We ran GGA-PBEsol on an yttrium-for-gallium substitution (Y$_{\mathrm{Ga}}$) in zinc-blende gallium(III) antimonide (space group F$\bar{4}$3m) (charge state 0, optimized geometry with off-center Y, similar to an interstitial-vacancy complex) (remark: from a small supercell, whose images affect the defect strongly; the host's gap nearly or wholly closes in this functional) and found that its longitudinal force constant between Y and each of the 3 nearest Ga atoms neighboring it or its starting site is 3.0 eV/Å², its longitudinal force constant between Y and each of the 3 nearest Sb atoms neighboring it or its starting site is 4.1 eV/Å², its Y–Sb bond-stretching force constant (4th to 6th closest Sb atoms among the neighbours of Y and of its original site) is 1.7 eV/Å² and its k$_{stretch}$(Y–Sb) for the 7th closest Sb to Y among those adjacent to it or to its initial site is 0.3 eV/Å².